GAM predicts that Pt3Cd (Pm-3m) (+1.6% biaxial strain in the (001) plane) (remark: without LO-TO splitting) has a highest zone-center phonon of 189 cm⁻¹. hybrid DFT (HSE06) predicts that NbZrAs (No. 139) (biaxial ε_∥ = -1.6%, (001) plane) (remark: without LO-TO splitting) has a highest zone-center phonon of 298 cm⁻¹.